Computed values

- CaIrRuGe2 (I-4m2): optB88-vdW (remark: without LO-TO splitting) top zone-centre optical mode 269 1/cm
- Ga<sub>3</sub>N<sub>2</sub>P (I-4m2): r2SCAN E<sub>f</sub> -0.39 eV atom⁻¹
- Cd<sub>3</sub>S<sub>3</sub>SeZn (R3m): Stillinger-Weber (force field) Voigt–Reuss–Hill shear modulus 38.41 GPa, VRH Young's modulus 96.24 GPa, C<sub>11</sub> 118.0 GPa, C<sub>12</sub> 40.58 GPa, C<sub>13</sub> 35.59 GPa, C<sub>33</sub> 124.1 GPa
- Ba2ScBiO6 (R-3): PBEsol (remark: without LO-TO splitting) top zone-centre optical mode 698 1/cm